Calculated properties

## C14H14BrNO2 (space group Cc)
r2SCAN+rVV10 results
ΔE_f: -0.15 eV atom⁻¹